First-principles data

[DLPNO-CCSD(T)/CBS//B3LYP-D4 plus ωB97M-V/SMD solvation] aqueous reaction with reactants H2O and Si(OH)2(OSiH3)(CH2CH2CF3) and products SiH3(OH) and Si(OH)3(CH2CH2CF3), non-ionized species at 1 mol·L⁻¹ in pure water, solvent not modeled explicitly (remark: checked against only a few measurements): change in Gibbs energy on reaction at 25 °C = 9.7 kJ/mol
[ωB97M-V/SMD//B3LYP-D4] aqueous-phase reaction between H2O2 and Al(NH2)2(NH3)(NHAl(NH2)2(NH3)) producing Al(NH2)2(NH3)(OOH) and Al(NH2)3(NH3), non-ionized species at 1 mol·L⁻¹ in pure water, solvent not modeled explicitly (remark: checked against only a few measurements): change in Gibbs energy on reaction at 25 °C = -46.4 kJ/mol, electronic reaction energy ΔE = -30.0 kJ/mol
[r2SCAN-D4/SMD//B3LYP-D4] the aqueous reaction HF + SiH3(NH2) → SiH2F(NH2) + H2, undissociated molecules at 1 mol/L in pure water, no explicit solvent (remark: checked against only a few measurements; the continuum hydrates HF too weakly): change in Gibbs energy on reaction at 25 °C = -127.0 kJ/mol
[ωB97M-V/C-PCM//B3LYP-D4] aqueous reaction with reactants H2O and TiF3(NH2) and products NH3 and TiF3(OH), non-ionized species at 1 mol·L⁻¹ in pure water, solvent not modeled explicitly (remark: checked against only a few measurements): change in Gibbs energy on reaction at 25 °C = -54.3 kJ/mol
[r2SCAN-D4/SMD//B3LYP-D4] aqueous reaction with reactants HF and SiF3(SiH2SiH3) and products SiF4 and Si2H6, non-ionized species at 1 mol·L⁻¹ in pure water, solvent not modeled explicitly (remark: checked against only a few measurements; the continuum hydrates HF too weakly): change in Gibbs energy on reaction at 25 °C = -130.2 kJ/mol
[ωB97M-V/C-PCM//B3LYP-D4] aqueous reaction with reactants NH2OH and GeH2(OH)(GeH3) and products GeH2(OH)(ONH2) and GeH4, non-ionized species at 1 mol·L⁻¹ in pure water, solvent not modeled explicitly (remark: checked against only a few measurements): change in Gibbs energy on reaction at 25 °C = -10.7 kJ/mol
[ωB97M-V/SMD//B3LYP-D4] aqueous reaction with reactants H2O and AlCl2(NH2)(H2O) and products NH3 and AlCl2(OH)(H2O), non-ionized species at 1 mol·L⁻¹ in pure water, solvent not modeled explicitly (remark: checked against only a few measurements): change in Gibbs energy on reaction at 25 °C = 32.7 kJ/mol, electronic reaction energy ΔE = 48.8 kJ/mol
[DLPNO-CCSD(T)/CBS//B3LYP-D4 plus ωB97M-V/SMD solvation] aqueous reaction with reactants H2O and SiF(OH)(GeH3)2 and products SiF(OH)2(GeH3) and GeH4, non-ionized species at 1 mol·L⁻¹ in pure water, solvent not modeled explicitly (remark: checked against only a few measurements): change in Gibbs energy on reaction at 25 °C = -108.7 kJ/mol
[ωB97M-V/SMD//B3LYP-D4] aqueous reaction NH2OH + H15FOSi10 (SMILES O[Si]1(F)[SiH]2[SiH2][SiH]3[SiH2][SiH]([SiH2]2)[SiH2][SiH]1[SiH2]3) → H18FNO2Si10 (SMILES NO[Si](O)(F)[SiH]1[SiH2][SiH]2[SiH2][SiH2][SiH2][SiH]([SiH2]2)[SiH2]1), non-ionized species at 1 mol·L⁻¹ in pure water, solvent not modeled explicitly (remark: checked against only a few measurements): change in Gibbs energy on reaction at 25 °C = -69.2 kJ/mol, electronic reaction energy ΔE = -108.9 kJ/mol
[LC-ωPBE-D3(BJ)/SMD//B3LYP-D4] aqueous reaction with reactants SiF3(SiH2CH3) and HF and products SiH3(CH3) and SiF4, non-ionized species at 1 mol·L⁻¹ in pure water, solvent not modeled explicitly (remark: checked against only a few measurements; the continuum hydrates HF too weakly): change in Gibbs energy on reaction at 25 °C = -114.3 kJ/mol
[ωB97M-V/SMD//B3LYP-D4] aqueous reaction HOOCCOOH + Al(OH)2(NHAl(OH)2(H2O))(H2O) → Al(OH)2(OC(O)(C(O)(OH)))(H2O) + Al(OH)2(NH2)(H2O), non-ionized species at 1 mol·L⁻¹ in pure water, solvent not modeled explicitly (remark: checked against only a few measurements): change in Gibbs energy on reaction at 25 °C = -56.6 kJ/mol, electronic reaction energy ΔE = -53.1 kJ/mol
[DLPNO-CCSD(T)/CBS//B3LYP-D4 plus ωB97M-V/SMD solvation] H3PO4(aq) + Si(OH)2(CF3)(OSiH3)(aq) → Si(OH)2(CF3)(OP(O)(OH)2)(aq) + SiH3(OH)(aq), non-ionized species at 1 mol·L⁻¹ in pure water, solvent not modeled explicitly (remark: checked against only a few measurements): change in Gibbs energy on reaction at 25 °C = 20.6 kJ/mol
[ωB97M-V/C-PCM//B3LYP-D4] the aqueous reaction HOCl + GeH2(SiH3)2 → HCl + GeH(OH)(SiH3)2, undissociated molecules at 1 mol/L in pure water, no explicit solvent (remark: checked against only a few measurements): change in Gibbs energy on reaction at 25 °C = -257.3 kJ/mol
[r2SCAN-D4/SMD//B3LYP-D4] the aqueous reaction SiF3(NHCH3) + H3PO4 → CH3(NH2) + SiF3(OP(O)(OH)2), undissociated molecules at 1 mol/L in pure water, no explicit solvent (remark: checked against only a few measurements): change in Gibbs energy on reaction at 25 °C = -17.3 kJ/mol
[r2SCAN-D4/SMD//B3LYP-D4] aqueous reaction with reactants CH3C(O)OOH and SiH(NH2)2(SiH3) and products CH3COOH and SiH(NH2)2(OSiH3), non-ionized species at 1 mol·L⁻¹ in pure water, solvent not modeled explicitly (remark: checked against only a few measurements): change in Gibbs energy on reaction at 25 °C = -528.1 kJ/mol
[DLPNO-CCSD(T)/CBS//B3LYP-D4 plus ωB97M-V/SMD solvation] aqueous reaction with reactants NH2OH and SiH2(GeH3)2 and products SiH(GeH3)2(ONH2) and H2, non-ionized species at 1 mol·L⁻¹ in pure water, solvent not modeled explicitly (remark: checked against only a few measurements): change in Gibbs energy on reaction at 25 °C = -36.7 kJ/mol